Computed values

ordered Si2.5Ge1.5C (R3m, rhombohedral), under 4 GPa pressure; DFT-LDA; density of states within about 0.2 eV of the Fermi level: 0.160 states/eV per atom
In2AuCuS4 (I-4, tetragonal); M06-2X; theoretical smallest direct gap: 3.544 eV
Pb3ZnSe2Te2 (R3m); GGA-PBEsol; lowest optical phonon at the zone centre (negative if imaginary): 11.75 cm⁻¹
ReB2-type RuB2; HSE (remark: doubtful: it includes the strain energy of another functional's geometry); energy of formation: -0.4 eV per atom
Al2Au3Ca (P6/mmm, hexagonal); r²SCAN (remark: doubtful); density of states within about 0.4 eV of the Fermi level: 0.388 states/eV per atom
Ga4InAgS4Se4 (P-42m, tetragonal); HSE; lattice constant a: 5.388 Å; lattice constant c: 11.82 Å; density: 4.575 g/cm³; mean distance to the nearest neighbour: 2.401 Å; shortest distance from In to its first shell of neighbours: 2.477 Å; longest distance from In to its first shell of neighbours: 2.477 Å
ordered Cs0.25Rb0.25K0.5I (P2/m, monoclinic), under 4 GPa pressure; HSE; theoretical band gap: 5.2 eV
zircon-type VScO4; r²SCAN; elastic constant C33: 316.5 GPa; elastic constant C44: 32.88 GPa; Poisson's ratio (Hill average): 0.356; longitudinal speed of sound in a polycrystal: 7.886 km/s; transverse speed of sound in a polycrystal: 3.723 km/s; elastic Debye temperature: 547.8 K
In3Ga3AlSb7 (R3m); HSE; theoretical smallest direct gap: 0.351 eV
Ga2AuLa (R-3m, rhombohedral); HSE; theoretical band gap: 0.0 eV
Cu2ZnGeTe4 (I-42m); PET-OMat-S (machine-learned potential); energy of formation: -0.2 eV per atom
NaLaPbSeTe2 (Cmcm, orthorhombic); DSH+SOC; theoretical smallest direct gap: 1.622 eV
MgLi2Cl4 (Cmmm, orthorhombic); BLYP (remark: doubtful); hole mass (harmonic mean over directions): 1.567 m_e
SnAg2Te3 (Cmc21, orthorhombic); PET-OMat-S (machine-learned potential); bulk modulus: 36 GPa
ordered Ga0.4Al0.6P0.4As0.6 (R3m, rhombohedral); GGA-PBEsol; lowest optical phonon at the zone centre (negative if imaginary): 50.85 cm⁻¹; mean lattice thermal conductivity at 300 K: 31.45 W/(m K); lattice thermal conductivity across the c axis at 300 K: 37.18 W/(m K); mean lattice thermal conductivity at 300 K with a single isotope of each element: 31.85 W/(m K)
Cu2AuMg (I-4m2, tetragonal); r²SCAN; density: 10.05 g/cm³; mean distance to the nearest neighbour: 2.728 Å; lattice constant a: 3.858 Å; lattice constant c: 7.730 Å; mean distance from the Au site to its 12 nearest neighbours: 2.730 Å
SnGaMg2 (I4/mmm, tetragonal); GGA-PBEsol; density of states within about 0.2 eV of the Fermi level: 0.434 states/eV per atom; mean Fermi velocity: 11.51 10⁵ m/s; shear modulus (Hill average): 14.25 GPa; Young's modulus (Hill average): 38.96 GPa; elastic constant C11: 59.48 GPa; elastic constant C12: 41.55 GPa
InZnAg2 (Fmmm, orthorhombic); r²SCAN; density of states within about 0.4 eV of the Fermi level: 0.275 states/eV per atom
ordered Cs0.4K0.6Cl0.2I0.8 (Immm, orthorhombic); GGA-PBEsol; transverse speed of sound in a polycrystal: 1.287 km/s; elastic Debye temperature: 119.5 K
V2Se (P4/nmm, tetragonal); HSE06+D3(BJ); density of states within about 0.2 eV of the Fermi level: 0.467 states/eV per atom
MgZrTeO6 (P312), +3% biaxial strain in the (11-20) plane, other dimensions held; GGA-PBEsol; energy relative to the unstrained cell: 14.91 meV/atom; mean in-plane stress, positive in tension: 5.931 GPa
sphalerite (ZnS), +1.5% [110]/[001] shear strain; TASK; theoretical band gap: 3.8 eV [measured: unstrained ZnS (β, zincblende, F-43m): band gap 3.84 eV]
Al2BiLaO6 (Imm2, orthorhombic), -1.5% axial strain in the [100] direction; RS-DDH+SOC; theoretical band gap: 4.6 eV
In4Cr (Im-3m, cubic); r²SCAN; lowest optical phonon at the zone centre (negative if imaginary): 42.41 cm⁻¹